DFT results

## MgTl$_{2}$SiP$_{4}$ (I$\bar{4}$2m)
r2SCAN results
bulk modulus: 65 GPa